Calculated properties

compound & symmetry & system & functional & remark & top zone-centre optical mode [1/cm] & measured \\
\hline
tetragonal YNbO$_4$ & I4$_1$/a, #88 & uniaxial strain ε = -0.75% along [001] & r²SCAN+D3(BJ) & without LO-TO splitting & 803 & unstrained YNbO4 (M fergusonite (monoclinic), C2/c): highest zone-centre phonon = 815 cm⁻¹ (powder, Raman-active modes only, Raman spectroscopy) \\